Within GFN1-xTB (tight binding), orthorhombic WGe₅C₆ [C222] (remark: without LO-TO splitting) is found to have a top optical phonon of 689 cm⁻¹.